First-principles data

crystal & space group & system & theory & remark & result \\
\hline
trigonal Ga$_{4}$Al$_{4}$Se$_{7}$S & P3m1, No. 156 & neutral Ga vacancy defect (VGa) (site 4 of 4), 48-atom cell, from the pure elements & r²SCAN+D3(BJ) & - & energy of formation 2.04 eV \\
ScZnGaO4 & R3m & F substituting for O (next to 3 Sc and 1 Zn), 1 in 16 & r2SCAN meta-GGA & - & substitutional energy 0.87 eV \\
monoclinic SnH$_{2}$F$_{2}$ & P2$_{1}$, No. 4 & ultrathin sheet, 2 layers & rVV10 & - & thickness excluding van der Waals radii 12.38 Å; mean spacing of neighbouring layers 5.739 Å \\
BeZn4S3Te2 & R3m & - & DFT (PBEsol) & - & formation energy from the elements -0.56 eV atom⁻¹ \\
hexagonal LaCoNi & P-6m2, No. 187 & neutral Co-on-La antisite (CoLa), 24-atom cell & HSE06 hybrid DFT & - & near-Fermi-level density of states (DOS, window half-width ≈ 0.4 eV) 0.402 states/eV per atom; electron spin polarization in an energy window around E$_{F}$ -7.08 %; total spin magnetic moment of the cell 18.8 Bohr magnetons; max. atomic spin moment m$_{s}$ 2.151 Bohr magnetons \\
NaAg3Al2B2S8 & C2 & - & r2SCAN meta-GGA & - & electron band mass 0.26 m_e \\
orthorhombic YNiCu & Pmma, No. 51 & - & WC & - & near-Fermi-level density of states (DOS, window half-width ≈ 0.2 eV) 0.646 states/eV per atom \\
monoclinic InGa$_{3}$NAs$_{3}$ & Pm, No. 6 & neutral Ga vacancy defect (VGa) (next to 4 As), 32-atom cell, from the pure elements & HSE06 hybrid DFT & doubtful: it includes the strain energy of another functional's geometry & energy of formation 1.99 eV \\
tetragonal Ti$_{2}$TaGe$_{2}$ & P4/mbm, No. 127 & neutral Ta vacancy defect (VTa), 30-atom cell & HSE06 hybrid DFT & - & near-Fermi-level density of states (DOS, window half-width ≈ 0.4 eV) 0.426 states/eV per atom \\
hexagonal Zr$_{3}$Ti$_{3}$GaBiSb & P-6, No. 174 & - & MACE-MPA-0 (machine-learned potential) & - & VRH shear modulus G 61.30 GPa; VRH Young's modulus 156.5 GPa; ω$_{max}$(Γ) of the simulation cell 234.8 cm^-1; Zr$_{3}$Ti$_{3}$GaSb$_{2}$–Zr$_{3}$Ti$_{3}$GaBi$_{2}$ mixing energy (P-62m endmembers as reference) 0.390 meV per atom; Poisson's ratio (Hill) 0.276; longitudinal sound velocity v$_{l}$ (polycrystalline) 5.171 km s⁻¹ \\
Ga$_4$S$_2$SeTe & - & Sb$_{Se}$ in a sheet, 1 in every 4 substituted & AM05 & doubtful & electron affinity 5.00 eV \\
monoclinic YbCuAl$_{2}$ & C2/m, No. 12 & Sc-on-Yb substitution (ScYb) (20-fold site), 1 in 9 & r2SCAN meta-GGA & - & lattice parameter along the a axis 9.342 Å; cell length b 5.396 Å; c-axis length 8.925 Å; doped-site bond distance d$_{avg}$, averaged over the 20 nearest neighbours 3.280 Å; relative change in volume per atom -0.876 % \\
Ge3AsP2 & C2/m & sheet, 1 layer & HSE06+D3(BJ) & - & calculated VBM–CBM gap 2.44 eV \\
tetragonal YAgTe$_{2}$ & P-42$_{1}$m, No. 113 & - & PET-OMat-S (machine-learned potential) & - & formation energy from the elements -0.94 eV atom⁻¹ \\
Nb3Se4 & P63/m & Li substituting for Nb, 1 in 12 & r2SCAN meta-GGA & - & near-Fermi-level density of states (DOS, window half-width ≈ 0.4 eV) 0.377 states/eV per atom \\
trigonal V$_{5}$Mo & P-3m1, No. 164 & neutral Mo vacancy defect ($\mathrm{Va_{Mo}}$), 36-atom cell, V-rich & PET-MAD-S 1.6 (machine-learned potential) & - & energy of formation 2.99 eV \\